1. orthorhombic GeWO5 [Pmc21]: GGA-PBE density 5.370 g/cm³, mean distance to the nearest neighbour 1.805 Å, lattice constant a 3.363 Å, lattice constant b 6.546 Å, lattice constant c 9.451 Å, mean distance from Ge to its 5 nearest neighbours 1.900 Å
2. monoclinic TaNbP4(0 1 0) surface [Cm], 6.5 Å thick film: revTPSS (remark: doubtful: it includes the strain energy of another functional's geometry) surface energy 2.08 J/m²